perovskite-type NaTaO3, (111) film at +2% biaxial strain, space group P21/c by r²SCAN+rVV10 (remark: not checked against measurements) → mean distance between sodium and its coordinating neighbours 2.576 Å, d_min of Na bonds 2.400 Å, effective co-ordination number of sodium 8.3, maximum displacement d_max of Na from its ideal site 0.15 Å, mean distance between tantalum and its coordinating neighbours 1.988 Å, d_min of Ta bonds 1.984 Å
gaseous Co(EtCp)(OH), name: (ethylcyclopentadienyl)(hydroxo)cobalt by r²SCAN-D4//ωB97X-D3(BJ) (remark: the doublet is spin-contaminated, so the true gap may differ much) → ΔEel(quartet → doublet) 0.28 eV
BN (F-43m), C_B-S_N complex, charge +1, spin 1/2, about C3v symmetry, nucleus: B with 3 N at 1.53 to 1.54 Å and 1 S at 1.77 Å, 3.08 Å from the atom with the most spin, mean of 3 alike by PBEsol on HSE06 geometries → a_iso(¹¹B) -3.81 MHz, axial part b of the boron-11 hyperfine tensor (where A∥ = a + 2b) -0.56 MHz, ¹¹B nuclear quadrupole coupling eQV_zz/h 0.64 MHz, local spin population from Voronoi analysis 0.010 electrons
single Mg atom adsorbed on Si(111) with a monolayer of F (one atop each top-layer Si atom) by GGA-PBEsol (remark: the same calculation in r2SCAN+rVV10 missed its lab check on barriers; an idealized termination) → adatom migration barrier for hopping in the most favourable direction 0.445 eV
freestanding rutile-type GeO2 (P42/mnm) nanosheet with (110) faces and a thickness of 4 cation layers, 2×1 cell, with 1 × (3 O replaced by 2 N) on each face per 36 Å² cell by r²SCAN+rVV10 (remark: not checked against measurements) → E_surf (mean of both faces, relative to the crystal and free NH3 and H2O at 0 K) 2.96 J m⁻², relative energy with respect to bulk rutile (P42/mnm) and isolated NH3 and H2O molecules at 0 K 825.5 meV per cation, net energy cost per swap of 3 O in the bare film for 2 N, supplied by NH3 with loss of H2O (negative if downhill) 3.424 eV, abs. face-to-face vacuum-level offset 0.01 eV, change in ionization potential relative to the bare film (from the bulk VBM, averaged over both surfaces) -0.37 eV
initially bare Ir(100), after adsorbing 13.6 N per nm², 1.18 nm² cell by r²SCAN+rVV10 (remark: a rebuilt layer, which a real surface needn't reach) → mean Bader charge before modification of surface Ir bonded to 2 N of the added atoms -0.03 e, ⟨q_Bader⟩ after modification, surface Ir coordinated by 2 added N 0.51 e, dbb(Ir–Ir), mean over intact back bonds, before modification, surface Ir bonded to 2 added N 2.677 Å, ⟨d(Ir–Ir)⟩ of the intact back bonds after modification for surface Ir bonded to 2 of the added N atoms 2.761 Å
amorphous InGaZnO4 (cooled at 3 K/ps), O atom (bonded to 2 In and 2 Ga; 2.96 Å from the defect) at an O vacancy holding one H (charge -1; as H on metal; the missing O was bonded to 1 In, 1 Ga and 1 Zn; nearest metals Zn at 1.7 Å, In at 2.0 Å, Ga at 2.6 Å, Ga at 3.4 Å and Ga at 3.6 Å) by HSE06 on r²SCAN geometries (remark: such values missed their lab check; a learned potential made the glass; metals trap two of the electrons, and in HSE06 such forms are almost never as stable as charge +1) → NQCC C_Q for ¹⁷O -2.67 MHz
product complex of the gas-phase protolysis Ti(N(CH3)2)2Cl2 + HI → Ti(N(CH3)2)Cl2I + HN(CH3)2, singlet by ωB97X-D3(BJ) → separation of the hydrogen and nitrogen atoms between which the reaction forms a bond 1.02 Å, MBO(H–N) for the bond formed during the reaction 0.94
an O vacancy with added N near the interface of amorphous Al2O3 on amorphous InGa3Zn2O8, 4.9 Å into the amorphous InGa3Zn2O8 from interface 1 by r²SCAN (remark: one site in one model; shallow levels aren't counted; the defect moves or rebonds away from this site; a nearby site is lower; a lower state of another sort isn't counted; includes a wider rearrangement of the stack; a more oxidized form may be more stable; its depth differs with its charge) → stable defect charge at EF − EV = 0, with EV that of a-InGa3Zn2O8 5 e
Al(111) (clean surface), O atom (in OH; bonded to H, and to 2 Al of the surface) of the adsorbed product of the step H2O → OH* + H* (H2O dissociates at a bond to H), coverage 0.91 per nm² by RPBE ΔSCF on r²SCAN+rVV10 geometries (remark: not checked against measurements; the product may have lower forms) → O 1s BE shift from O with 2 bonded H neighbors in H2O vapor (WF of the adsorbate-free surface added) -4.01 eV
gaseous Zr(NHMe)(NMe2)3⁺, doublet, cation of: tris(dimethylamido)(methylamido)zirconium by ωB97X-D3(BJ) → minimum Hirshfeld-partitioned net spin population of an N(CH₃)₂ ligand 0.01, highest dimethylamido-group spin population (Hirshfeld) 0.93
AlP (F-43m) with Cd on 1.56% of the Al sites (3.8×10²⁰ cm⁻³), periodic array of neutral dopants, at the undoped r2SCAN lattice, no spin-orbit coupling by LAK on r²SCAN geometries (remark: not checked against measurements; its carriers are neither clearly free nor bound; the valence band edge is ill-defined) → calculated average majority-spin in-gap impurity band energy relative to the VBM 0.07 eV, calculated lower edge of the spin-up (majority) impurity band in the bandgap relative to EV 0.04 eV, calculated upper edge of the majority-spin impurity band in the gap, measured from the valence band maximum 0.14 eV, occupancy of the majority-spin in-gap impurity band 79 %, in-gap IB weight on Cd (majority spin, ↑) 8 %, weight of the majority-spin in-gap impurity band on the neighbors of Cd 32 %
Cp2WH2 + BCl3 → Cp2W(H)Cl + BHCl2 exchange in the gas phase by r²SCAN-D4//ωB97X-D3(BJ) (remark: not checked against measurements) → enthalpy of reaction at 298 K 10.3 kJ/mol
Cu(111) (clean surface), O atom (bonded to C and Si, and to Cu of the surface) of intact adsorbed Si(OEt)4, coverage 0.67 per nm² by r²SCAN on r²SCAN+rVV10 geometries → ground-state Bader charge of O -1.40 e, Q_Bader of O (final state, incl. core-hole charge) -0.82 e, Bader electron gain ΔN of the adsorbate in response to core ionization (overestimates the transferred charge) 0.30
sixfold-coordinated site on the α-AlF3 (01-12) surface, reaction Al(OiPr)3* → Al vacancy + Al(OiPr)3(g) at a top Al atom (originally bonded to 6 F), 1.92 nm² cell by HSE06-D3(BJ)//r²SCAN+rVV10 (remark: not checked against measurements; a state may be metastable) → etch product desorption energy 5.06 eV
hydrogen-covered In0.25Ga0.75N(0001), reaction H* + H* → H2(g) (recombinative desorption) at two neighbouring top atoms (Ga-H and Ga-H), H on three top atoms in four, 1.11 nm² cell by transition-state theory on RPBE//r²SCAN+rVV10 (remark: r2SCAN+rVV10 missed its lab check on barriers; one random arrangement of the alloy) → log k (base 10, s⁻¹), 700 °C 3.6, log k (base 10, s⁻¹), 900 °C 5.5, log k (base 10, s⁻¹), 1100 °C 6.9
Pb single atom on defective free-standing 1H-WSe2 monolayer with a four-atom vacancy (1 W + 3 neighbouring Se) cut from the upper side, where it lands from above by r²SCAN+rVV10 → atoms-in-molecules (AIM) charge on Pb 0.61 e, μ_Pb (Hirshfeld) 0.00 Bohr magnetons, net magnetic moment (spin) 0.0 Bohr magnetons, r_min(Pb–W) 3.04 Å
monoclinic (P21/c) ZrO2 with Y on 12.5% of the cation sites and W on 6.25% of the cation sites, stress-free, one quasi-random Zr26Y4W2O64 cell by r²SCAN+rVV10 (remark: not checked against measurements) → energy above the polar orthorhombic phase (Pca2_1) -27.5 meV per formula unit
SiO2 on Si0.75Ge0.25(110) biaxially strained to the Si lattice constant, added Cl atom (bonded to 1 Si at 2.03 Å; 2.4 Å into the amorphous SiO2 from the interface) at a Si dangling bond (backed by two O and one Si) with added Cl (charge 0; 1.8 Å into the amorphous SiO2 from the interface) in a stack by HSE06 ΔSCF (remark: atoms' shifts narrowly missed their lab check; one small model of the interface) → Cl 2p3/2 BE referenced to the Si0.75Ge0.25 VBM (calibrated to a single experimental peak) 199.00 eV
ZrSSe (S-Zr-Se from the top) on ZrS2 in the AbC BcA stacking, sites lettered from the bottom, anions in capitals, strained to a common lattice by rev-vdW-DF2 (remark: not checked against measurements) → VBM relative to the vacuum level above -5.924 eV, conduction band edge with respect to the vacuum level above the slab -5.479 eV
O diffusion along the coincidence interface of Ru(0001) with O-terminated α-quartz SiO2(0001), matched at 13:4 surface cells, rotated by 13.9°, SiO2 strained by -0.9% and -0.9% by r²SCAN (remark: this method missed its lab check; an idealized interface; some host atoms leave their sites in the lowest form) → relative stability of the O interstitial (energy above the lowest-energy O state there) 0.00 eV
amorphous 1:4:1 indium-gallium-zinc oxide, Ga atom (bonded to 4 O at 1.82 to 1.89 Å) (the lower in coupling of 2 such), defect-free, quenched sample 3 by r²SCAN with semicore states (remark: such values missed their lab check; a learned potential made the glass) → ⁷¹Ga quadrupolar coupling constant C_Q -19.5 MHz
amorphous In-Ga-Zn oxide (In:Ga:Zn = 2:1:3), Zn atom (bonded to 5 O at 1.92 to 2.50 Å), defect-free, quenched sample 5 by r²SCAN with semicore states (remark: such values missed their lab check; a learned potential made the glass) → ⁶⁷Zn C_Q 12.3 MHz
Rh(111) (clean surface), surface Rh atom (bonded to H and 9 Rh, and to C of the adsorbate; 0.1 Å above the adsorbate-free surface's top heavy atom) beside the adsorbed product of the step OMe* → O* + CH3* (earlier: OMe is adsorbed alone), coverage 1.01 per nm² by r²SCAN ΔSCF on r²SCAN+rVV10 geometries (remark: the product may have lower forms) → Rh 3d5/2 core-level binding energy relative to EF (calibrated against one experimental peak) 306.92 eV, Rh 3d5/2 binding energy shift relative to the substrate peak -0.30 eV, initial-state component of the Rh 3d5/2 binding energy shift with respect to the substrate line -0.37 eV, final-state (screening) contribution to the Rh 3d5/2 binding energy shift from the substrate line 0.07 eV